Simulation summary

| Formula | System | Method | Remark | Core-level C 1s binding-energy shift (relative to C bonded to 3 H and Zn in gaseous ZnMe2, after adding the adsorbate-free surface's work function) [eV] | Final-state (screening) part of the C 1s shift (relative to C bonded to 3 H and Zn in gaseous ZnMe2, after adding the adsorbate-free surface's work function) [eV] |
|---|---|---|---|---|---|
| bare Cu(111) slab | C atom (in CH3Zn; bonded to 3 H and Zn) of reacted ZnMe2 (split into CH3Zn (on Cu) and CH3 (on Cu)), surface coverage 1.14 nm⁻² | r2SCAN ΔSCF on r2SCAN+rVV10 geometries | not checked against measurements; other products may be lower; the hole is probably overscreened in this small cell | -1.61 | -2.14 |